Simulation summary

With HSE06 on r2SCAN geometries, we obtain for an O atom (bonded to 1 In and 2 Ga; to 2 In and 2 Ga without the defect; 3.96 Å from the defect) at interstitial H (charge -1; as H on metal; nearest metals Zn at 1.7 Å, Ga at 1.8 Å, Zn at 2.2 Å, Ga at 2.9 Å and Ga at 3.1 Å) in amorphous InGaZnO$_4$ with a low mass density of 5.53 g cm⁻³ (remark: such values missed their lab check; a learned potential made the glass; usually not the lowest form at this charge) a quadrupole coupling C_Q of ¹⁷O of 4.79 MHz.